When He at a vacancy trap on the Ni sublattice of Al3 Ni2 (space group P3̄m1, no. 164) (He next to 8 Al and 5 Ni) is calculated with r2SCAN, the d_min(He-Al) is 2.46 Å, the d_min(He-Ni) is 2.84 Å, the offset of the helium atom from the closest occupied aluminum site (perfect-crystal position) is 2.32 Å and the separation between the helium atom and the closest vacant nickel lattice site is 2.8 Å.